First-principles data

Within PBE, hexagonal SnAuLi(11-20) (P63/mmc) (7.1 Å film) is found to have a vacuum work function of 4.22 eV.
A neutral Rb vacancy (VRb) (10-fold site) in orthorhombic Bi3Rb2 (Fmmm) (30-atom cell) was studied in PBE, where its mean radial shift ⟨Δr⟩ of the defect's first neighbours (negative if inward) equals 0.038 Å and its max. displacement of host atoms equals 0.150 Å.
P incorporated on the S sublattice (PS) (next to 3 Pt) in trigonal PtSnS2Se2 (P3m1) (1 in 8) was studied in revTPSS (remark: doubtful: the moment doesn't fit the electron count, so bands are partly filled on this k-mesh), where its total magnetic moment per cell equals 0.667 μ_B and its largest local spin magnetic moment μ_spin equals 0.097 μ_B.
A neutral N vacancy (VN) (next to 3 Ta and 3 Ti) in trigonal Nb2TaTiN4 (P3m1) (under +1.5% of biaxial strain in the (0001) plane, 32-atom cell) was studied in PBEsol, where its mean radial shift ⟨Δr⟩ of the defect's first neighbours (negative if inward) equals 0.012 Å and its max. displacement of host atoms equals 0.086 Å.
The (100) surface of Nb2W3Mo2 (C2/m) (4.9 Å film) was studied in LDA, where its vacuum work function equals 4.19 eV.
S incorporated on the N sublattice (SN) in hexagonal MoN (P63/mmc) (1 in 16) was studied in PBEsol, where its lattice constant a equals 2.859 Å, its cell parameter along the c axis equals 11.39 Å, its average bond length at the dopant site (6 nearest neighbors) equals 2.294 Å and its atomic volume change ΔΩ/Ω0 equals 2.799 %.
Within PBEsol, chalcopyrite CdGeAs2(110) (I-42d) (4.2 Å film) is found to have a surface energy σ of 0.49 J/m².
A slab cut parallel to the (010) plane of CaSb2 (about 9 Å thick) was studied in PBE, where its lattice constant a equals 4.685 Å, its unit-cell parameter b equals 8.879 Å, its average distance from each atom to its closest neighbor equals 3.009 Å and its distance between the outermost atomic planes equals 6.622 Å.
Within PBE, a neutral As antisite on the P site (AsP) (site 3 of 3) in a sheet of AsP (36-atom cell) is found to have a theoretical max. energy gap near EF of 0.528 eV and a theoretical ε(lowest unoccupied) − ε(highest occupied) of 0.528 eV.
A neutral N interstitial defect (N(i)) in rhombohedral PtTe (R-3m) (28-atom cell) was studied in PBEsol, where its D(E) averaged from about 0.4 eV below to about 0.4 eV above EF equals 0.449 states/eV per atom.
Within AM05, Th2S3-type Ti2O3(001) (12.3 Å film) (remark: doubtful: it includes the strain energy of another functional's geometry) is found to have a surface energy σ of 2.04 J/m².
orthorhombic Ti4CN3 (Cmmm) was studied in RPBE, where its D(E) averaged from about 0.4 eV below to about 0.4 eV above EF equals 0.372 states/eV per atom.
The (10-10) surface of alpha-LiAlO2 (R-3m) (8.2 Å film) was studied in MACE-MPA-0 (machine-learned potential), where its surface energy σ equals 3.13 J/m².
Within PBE, a neutral As vacancy (VAs) in cubic In4AsP3 (P-43m) (32-atom cell, from the pure elements) is found to have a ΔEf of 2.59 eV.
TiGeO4 (P63mc) was studied in optB88-vdW (remark: doubtful: it includes the strain energy of another functional's geometry), where its enthalpy of mixing ΔH_mix from the P63/mmc end members TiO2 and GeO2 equals -59.01 meV/atom.
Within PBE, orthorhombic Cu5Mg3(010) (Amm2) (17.9 Å film) (remark: doubtful: the k-mesh, or the interpolation on it, may be too coarse) is found to have a D(E) averaged from about 0.2 eV below to about 0.2 eV above EF of 0.345 states/eV per atom.
A 2D sheet of Ge5SiAsP5 was studied in LDA (remark: doubtful), where its electron affinity χ equals 4.42 eV.
tetragonal LaCa3Si8 (P-4m2) was studied in PBE, where its D(E) averaged from about 0.4 eV below to about 0.4 eV above EF equals 0.295 states/eV per atom.
monoclinic RbSO2F(001) (P21/m) (6.8 Å film) was studied in r2SCAN+rVV10, where its electron affinity χ equals 1.71 eV.
A sheet of In3Se2S (Cm) (1 layer) was studied in PBE+D3(BJ), where its ionization potential (IP) equals 6.10 eV.
Within PBEsol, high-temperature tetragonal NbPO5 is found to have a mass per unit volume of 4.016 g/cm^3, an average distance from each atom to its closest neighbor of 1.603 Å, a lattice constant a of 6.445 Å, a cell parameter along the c axis of 4.060 Å and a mean separation ⟨d⟩ between niobium and its 6 closest neighbors of 1.997 Å.
InGaSc2Al2N6 (Cm) was studied in PET-OMat-S (machine-learned potential), where its V/N equals 12.9 Å³ per atom.
Within PET-MAD-S 1.6+D3(BJ) (machine-learned potential), a neutral H interstitial in monoclinic HfO2 (P21/c) (24-atom cell, Hf-rich) is found to have a ΔEf of 1.31 eV.
A neutral C interstitial defect (C(i)) in hexagonal WN (P-6m2) (36-atom cell) was studied in r2SCAN, where its D(E) averaged from about 0.4 eV below to about 0.4 eV above EF equals 0.440 states/eV per atom.
A 2D sheet of orthorhombic MoWTe4 (Pmma) (1 layer) was studied in rev-vdW-DF2, where its electron affinity χ equals 3.89 eV.
Ta2WMoSi8 (Cmm2) was studied in RPBE, where its D(E) averaged from about 0.4 eV below to about 0.4 eV above EF equals 0.246 states/eV per atom.
A 2D sheet of rhombohedral CrCl3 (1 layer) was studied in rev-vdW-DF2, where its hole eff. mass (directional harmonic avg.) equals 3.191 mₑ and its largest local spin magnetic moment μ_spin equals 2.843 μ_B.
A 2D sheet of tetragonal MoVO5 (P4/n) (1 layer) was studied in vdW-DF-cx (remark: doubtful: it includes the strain energy of another functional's geometry), where its E_f equals -2.12 eV per atom.
Within PBEsol, a neutral O vacancy (VO) (next to 2 Ge and 1 Ti) in orthorhombic TiHfGe2O8 (Immm) (36-atom cell, from the pure elements) (remark: doubtful: it includes the strain energy of another functional's geometry) is found to have a ΔEf of 4.15 eV.
Within PBEsol, trigonal Cd2Zn2Mg2SSe5 (P3m1) is found to have an average electron effective mass of 0.12 mₑ.
Within revPBE, hexagonal Mo3NbHf2N6 (P-62m) (remark: doubtful: it includes the strain energy of another functional's geometry) is found to have an enthalpy of mixing ΔH_mix from the P-6m2 end members NbMoN2 and HfMoN2 of -16.29 meV/atom.
hexagonal AuPt(11-20) (P-6m2) (6.9 Å film) was studied in PBEsol, where its D(E) averaged from about 0.2 eV below to about 0.2 eV above EF equals 0.746 states/eV per atom.